Mo₂KO₂Cl₇ in C2/c, No. 15
functional: DFT-HSE06
calculated largest gap near E_F: 2.701 eV
calculated HOMO-LUMO energy gap ΔE_HL: 2.701 eV
maximum atom-resolved spin moment: 0.465 Bohr magnetons

AlCoMn₂ in F-43m, No. 216
functional: MACE-MPA-0+D3(BJ) (machine-learned potential)
enthalpy of formation: -0.3 eV atom⁻¹

PtCa₂O₄ in Pbam, No. 55
functional: r2SCAN+rVV10
enthalpy of formation: -2.3 eV atom⁻¹

CrB-type NbB in Cmcm, No. 63, S_B, sublattice concentration 1/14
functional: r2SCAN+rVV10
ΔE_sub: 1.9 eV

BiYO₂I₂ in P4mm, No. 99, 2D sheet, 3 ML
functional: rVV10
remark: doubtful
VBM depth below vacuum: 6.3 eV

Nb₃TaAsP₃ in Cm, No. 8, Sb_P (site 5 of 6), sublattice concentration 1/12
functional: DFT-PBEsol
remark: doubtful: it relaxed to a cell whose proportions differ from the given one's by over 8%
electronic density of states near the Fermi level (within about 0.4 eV): 0.254 states/eV per atom

Al₂Ga₂PSbAs₂ in Pm, No. 6
functional: DFT-HSE06
calculated band gap: 1.2 eV

LaPtNi4 in Cmmm
functional: DFT-r2SCAN
incompressibility: 157 GPa

InGa6P7 in P1, Ge substituting for Ga (site 2 of 3), 1 in 12
functional: BLYP+D3(BJ)
remark: doubtful: it includes the strain energy of another functional's geometry
ΔE_sub: 1.7 eV

In₃Pd₇ in C2/m, No. 12
functional: DFT-PBEsol
enthalpy of formation: -0.5 eV atom⁻¹

Al₆Co₅ in C2/m, No. 12, Fe_Co (14-fold site), sublattice concentration 1/15
functional: DFT-PBEsol
ΔE_sub: 0.4 eV

AlNi₄ in Imma, No. 74
functional: PBEsol+SOC
calculated band gap: 0.0 eV